(111) superlattice composed of the perovskites SrTiO₃ and LaScO₃, 1 and 1 cation planes in turn, stress-free, space group Pc, pseudocubic axes a ≤ b ≤ c; DFT (LDA) (remark: not checked against measurements; the cell is polar, so this may be a frozen ferroelectric's response; omits the quantum motion that keeps real SrTiO3 non-polar); formal-charge ionic polarization: 2.6 μC/cm²